Computed values

Li₂HfCl₄F₂ in No. 139 | r²SCAN+rVV10 | density 3.16 g/cm³ | energy above competing phases 115 meV/atom | cohesive energy 4.47 eV/atom
RbBa₂Br₅ in No. 14 | HSEsol | computed band gap 5.54 eV
ordered Cs₀.₅Rb₀.₅Au in No. 166 | PBE | volume 48.2 Å³/atom
Cr2VO5 in C2/c | r²SCAN+U | net moment 0.00 μB/atom
NaCuF₄ in No. 12 | r2SCAN | net moment 0.00 μB/atom
Cs₂CoSe₂ in No. 72 | r²SCAN+rVV10 | net moment 0.00 μB/atom
La₂Cu₁₇ in No. 166 | r2SCAN | net moment 0.00 μB/atom
ZnPdTeO6 in P312, gap: HSE06, wavelength: 589, thickness: 500 | r2SCAN | computed Kane energy of the transition across the least direct gap 0.01 eV
BaWO₄ in No. 141 | PBE | density 5.39 g/cm³ | energy above competing phases 13 meV/atom | cohesive energy 6.47 eV/atom; vs expt.: BaWO4 (tetragonal, I41/a): density 6.4 g/cm³
ordered Cs₀.₇₅Rb₀.₂₅Pb in No. 9 | r2SCAN | energy of formation -0.38 eV/atom
Fe₄O₆·3H₂O in No. 1 | r²SCAN+rVV10 | energy of formation -1.34 eV/atom
Cs₂P₄S₁₁ in No. 1 | r²SCAN+rVV10 | density 2.75 g/cm³ | energy above competing phases 12 meV/atom | cohesive energy 3.49 eV/atom